Calculations on BSi2P (I-42d) (at 6 GPa) with DD-r²SCANH yield a calculated smallest direct gap of 0.909 eV.

Calculations on MgS₃TeZn₃ (P3m1) with WC (remark: doubtful: the gap is so narrow that the bands may be crossed or inverted) yield a calculated smallest direct gap of 0.028 eV.

Calculations on BaCu₂GeS₃Se (P1) with r²SCAN0 yield a calculated smallest direct gap of 2.804 eV.

With DFT (r2SCAN), we obtain for CdCl₆CsTl (P312) (+1.5% (0001) biaxial strain, out-of-plane dimension fixed) a calculated smallest direct gap of 2.845 eV.

Calculations on As₄In₂MgSn (I4̄2m) (at 1 GPa) with PBE0+SOC yield a calculated smallest direct gap of 1.440 eV.

Calculations on BeS₂Se₂Zn₃ (Amm2) with GW (G0W0 from r²SCAN) yield a calculated smallest direct gap of 3.438 eV.

With AM05, we obtain for KLuTe₂ (R3̄m) a calculated smallest direct gap of 2.188 eV.

With DFT-PBEsol, we obtain for ordered In₀.₂Al₀.₈Sb (R3m) a calculated smallest direct gap of 0.836 eV.

With EV93, we obtain for Al₃AsSb₂ (P3m1) (at 2 GPa) a calculated smallest direct gap of 0.855 eV.

Calculations on Cs₂F₅KOZr (I4mm) with RS-DDH yield a calculated smallest direct gap of 8.877 eV.

Calculations on Zn4O3S (I-42m) (at 8 GPa) with DD-r²SCANH yield a calculated smallest direct gap of 3.131 eV.

With hybrid DFT (HSE06), we obtain for Ag₆AsPS₈ (Pm) (-1.6% uniaxial deformation along [100]) a calculated smallest direct gap of 1.842 eV, an energy difference ΔE with respect to the unstrained lattice of 1.032 meV atom⁻¹ and a uniaxial stress (tension positive) of -0.903 GPa.

Calculations on As₂In₄PSb (P4̄m2) with hybrid DFT (HSE06) yield a calculated smallest direct gap of 0.346 eV, a hole effective mass (harmonic mean over directions) of 0.066 m_e, a Hill shear modulus of 29.00 GPa, a VRH-averaged elastic modulus E of 74.27 GPa, a single-crystal elastic constant C11 of 101.8 GPa and a single-crystal elastic constant C12 of 24.68 GPa.

With DD-r²SCANH, we obtain for Ca₃Cl₃S₂SeTl₃ (Cm) a calculated smallest direct gap of 4.261 eV.

Calculations on F₅GaRb₂ (P4/mmm) with hybrid DFT (HSE06) yield a calculated smallest direct gap of 7.864 eV, a Hill shear modulus of 13.18 GPa, a VRH-averaged elastic modulus E of 33.49 GPa, a single-crystal elastic constant C11 of 41.11 GPa, a single-crystal elastic constant C12 of 4.93 GPa and a single-crystal elastic constant C13 of 14.06 GPa.

Calculations on Sc₂SeTe₂ (R3̄m) (applied [11̄00]–[112̄0] shear of +1.5%) with hybrid DFT (HSE06) yield a calculated smallest direct gap of 1.699 eV.